Calculated properties

the reaction Ir(C2H4)2(acac)* + O* → Ir(C2H4)2* + CH3C(O)2CHC(CH3)O* on Ir(100) (acac: acetylacetonate) was studied in harmonic transition-state theory on rev-vdW-DF2 (remark: this method missed its lab check on barriers; the path may rise further; only an estimate, as no saddle converged), where its log10 of the forward rate constant in site⁻¹ s⁻¹ at 200 °C and unit coverages equals 3.2, its log10 of the forward rate constant in site⁻¹ s⁻¹ at 300 °C and unit coverages equals 5.0 and its log10 of the forward rate constant in site⁻¹ s⁻¹ at 400 °C and unit coverages equals 6.2. W at the Σ7 (321)[-111] symmetric tilt grain boundary in fcc Cu (substituting for Cu 3.4 Å from the boundary plane, one solute atom per 0.96 nm²) was studied in r2SCAN (remark: this method missed its lab check), where its impurity segregation energy with respect to the substitutional position in bulk Cu (negative = attractive) equals -0.32 eV. An In atom (bonded to 4 O; to 5 O without the defect; 3.58 Å from the defect) at interstitial H (charge -1; as H on metal; nearest metals In at 1.9 Å, In at 2.0 Å, Zn at 2.7 Å, In at 2.9 Å and In at 3.5 Å) in a-InZnO (In:Zn = 5:1) was studied in r2SCAN (remark: such values missed their lab check, which had only other elements; a learned potential made the glass; usually not the lowest form at this charge; includes a lasting rearrangement of the glass), where its C_Q(¹¹⁵In) equals 176 MHz and its electric field gradient asymmetry parameter equals 0.83. the aqueous cleavage of the Si-O bond of SiH2(SiH3)-OH (a cluster model of silicon) by acid hydrolysis with H3O⁺ (1 M etchant, 3 more waters treated explicitly, associative channel) was studied in ωB97M-V/SMD//B3LYP-D4 (remark: this method missed its lab check; in ωB97M-V/SMD it lies below a neighboring minimum, so is no barrier from that side; probably too high, as the hydronium must stay beside the bond), where its G<sub>rel</sub> of the Si–O bond-forming, H-transfer transition state TS1 (25 °C, zero at separated reactants) equals 39.9 kJ mol⁻¹ and its free energy of the second transition state (Si–O bond breaking and hydrogen transfer) with respect to the isolated reactants at 25 °C equals 47.2 kJ mol⁻¹. GaEt3 adsorbed on bare rutile SnO2(110) (adsorbed as the whole molecule, 0.78 per square nanometre) was studied in r2SCAN+rVV10 (remark: partly dissociated, with a bond stretched by over 18%; the gap nearly closes, so it's sensitive to the cell and method; at best metastable, as a reacted form is lower in r2SCAN+rVV10), where its adsorption energy contribution from nonlocal vdW correlation equals -0.63 eV. Within PBEsol, the band of the rock of CH3 bonded to N (mixed with the antisymmetric N-C stretch of CH3 bonded to N; the 2nd highest in wavenumber of 3 such; 12 modes per cell) at the reacting site after the step Hf(NMe2)4 → Hf(NMe2)3* + NMe2* on Ru(0001), with a quarter layer of O in hcp hollows (2×2) (1.0 nm² cell) (remark: not checked against measurements; the product may have lower forms) is found to have an absolute IR intensity A per cell (E-field perpendicular to the surface) of 4.8 km/mol. InGaZnO<sub>4</sub> (R3m) with [Lu_In] = 7.7×10²⁰ cm⁻³ (6.25% of all In sites) (periodically doped crystal, Ga and Zn segregated by layer, neutral dopants, cell held at the pristine r2SCAN size and shape, no spin-orbit interaction) was studied in TASK on r2SCAN geometries (remark: not checked against measurements), where its free-carrier-to-dopant ratio n<sub>free</sub>/N<sub>dop</sub> (carriers in host bands) equals 0.00. Within optB88-vdW//rev-vdW-DF2, the surface step CH<sub>2</sub>CHCHO* + O* → CH<sub>2</sub>CHCO* + OH* on the (111) face of nickel (remark: not checked against measurements) is found to have a reaction energy at infinite separation of the adsorbed species of 0.27 eV. Within HSE06-D3//r2SCAN+rVV10, InMe3 adsorbed on β-Si3N4(10-10) with 4.5 NH2 and 4.5 NH per nm² (adsorbed as the whole molecule, 0.76 per square nanometre) (remark: not checked against measurements) is found to have an adsorption energy, defined as E(adsorbate/surface) − E(surface) − E(free adsorbate) of -1.35 eV. The reaction GeH3* + H* → GeH2* + H2(g) (elimination from an adsorbed fragment; the group's H leaves with the other site's H) at two bonded surface atoms (Ge-GeH3 and Ge-H) on H-covered Ge(110) surface, apart from the reacting sites (in-plane supercell area 1.36 nm²) was studied in rev-vdW-DF2//r2SCAN+rVV10 (remark: not checked against measurements), where its reaction barrier equals 1.54 eV. C on O's site next to Ti on Hf's site in HfZrO4 (Pc) (polar orthorhombic phase, Hf and Zr in alternate (001) planes, charge -1, spin 1/2, on the O site with 2 Hf and 1 Zr at a mean 2.11 Å, about C1 symmetry, nucleus: C with 1 Ti at 1.90 Å, 1 Hf at 2.25 Å and 1 Zr at 2.27 Å, part of the defect and with the most spin) was studied in HSE06 (remark: this charge is never the stable one), where its ¹³C hyperfine A-tensor eigenvalue closest to zero equals -15.2 MHz, its A(¹³C) principal value (second largest in magnitude) equals -16.9 MHz, its largest-magnitude principal component of the carbon-13 HFC tensor equals 141 MHz and its core contribution to A<sub>iso</sub>(¹³C) equals -63.8 MHz. Ge<sub>C</sub>–O<sub>C</sub> in cubic diamond (carbon) (charge -1, spin 1/2, about C1 symmetry, nucleus: O with 1 C at 1.31 Å and 1 Ge at 1.71 Å, part of the defect, 1.88 Å from the atom with the most spin) was studied in HSE06, where its isotropic hyperfine parameter a for ¹⁷O equals -215 MHz, its ¹⁷O dipolar hyperfine coupling T (A∥ = a<sub>iso</sub> + 2T) equals -12.1 MHz, its site spin magnetisation (Voronoi-cell integration) equals 0.097 electrons, its atomic s spin population ρ<sub>s</sub> (PAW sphere) equals 0.023 electrons and its l = 1 component of the spin population in the atom's PAW sphere equals 0.056 electrons.